Simulation summary

a mean-field microkinetic model on optB88-vdW//rev-vdW-DF2 (worse than guessing on published processes) gives Rh growth on Rh(111) by thermal ALD, half-cycle A: RhH(PF₃)₄, half-cycle B: H₂O (doses: 10 Pa for 2 s then 100 Pa for 10 s, with 5 s purges) (remark: this model missed its lab check; unlimited, CVD-like growth from an endless supply of gas, with solid Rh2P favoured; the precursor alone deposits more if its residues can form a compound) a net Rh loading per cycle at T = 400 °C of 0.17 atoms/nm².